additional F atom in a-Ta₅₀N₃₂O₁₈, single cell, most stable site, neighbours Ta 2.05, Ta 2.08, O 2.69 Å, no ZPE by RPBE on rescaled r2SCAN geometries (remark: not checked against measurements; a site's energy may be too low, if the glass itself settled; a cell of the glass isn't fully settled; a most stable site has a host atom moved to another place, and a lower one may have been missed; a learned potential made the glass) → solution energy per atom at the energetically most favourable site, relative to F₂(g) -3.69 eV
BiSbTe3 (space group P2/m), interstitial C, an ordered alloy by HSE06 (remark: an unsure finite-size correction; a lower state may be missing; spin-orbit coupling matters here, and is left out; a charge may not be stable; this method missed its lab check) → (4+/3+) CTL above the VBM 0.05 eV, (4+/3+) CTL below the CBM 0.59 eV
bare Si(001)-2×1, band of the scissor of SiH2 bonded to Cl and Ge (one mode per cell) at the reacting site after the step SiH3Cl(g) → SiH2Cl* + H* (at neighbouring atoms of two dimers in one row (bare Si and bare Ge)), lateral cell size 2.4 nm² by PBEsol (remark: the product may have lower forms) → harmonic vibrational frequency 880 cm^-1
hydrolysis of the Si-Si bond in SiH₂(SiH₃)-SiH₃ (a cluster model of silicon) in aqueous solution, in neat water with 6 additional explicit waters, direct route without adduct formation by ωB97M-V/C-PCM//B3LYP-D4 (remark: this method missed its lab check; the change with temperature is unreliable) → base-10 logarithm of the per-bond Eyring rate (s⁻¹) in neat water at 80 °C -8.8, base-10 logarithm of the per-bond Eyring rate (s⁻¹) in neat water at 160 °C -6.2
monoanion [Co(C₁₀H₁₃N₂O₈)(H₂O)]⁻ in water solution, distorted octahedral, quartet, ligand bound by 2 amine N and 3 carboxyl O, protonated at carboxyl O; ligand, in any protonation state: ethylenediaminetetraacetate by B3LYP-D4/C-PCM with no outer waters → largest harmonic wavenumber 3803 cm^-1
zinc-blende GaP (space group F-43m), Pt on Ga's site, charge -3, atom: P with 1 Pt at 2.30 Å and 3 Ga at 2.30 to 2.31 Å, 2.3 Å from the defect by r²SCAN → ground-state Bader charge of P -0.54 e, change in P Bader charge relative to the perfect crystal 0.26 e
monoclinic HfO₂(1̄11) after fluorination to a coverage of 18.3 F/nm², one impact of a neutral 25 eV Ar atom, incident at 55° from the normal, on a line that passes 1.61 Å from F 1.2 Å above the top and 1.79 Å from F 0.3 Å above the top, slab at 0 K, at the moment of the greatest force on the projectile by PBEsol on r2SCAN geometries (remark: not checked against measurements; one trajectory, not a mean) → potential energy change ΔE_pot from the resting slab and far-off projectile 8.83 eV
adsorbed CF₂CCHC(CF₂)OH → adsorbed CF₂CCHC(CF₂)O + adsorbed H on θ-CuAl₂(101) with Al/Cu termination by r2SCAN+rVV10//rev-vdW-DF2 (remark: not checked against measurements) → reaction energy relative to isolated adsorbed species, without coadsorbate interactions -0.93 eV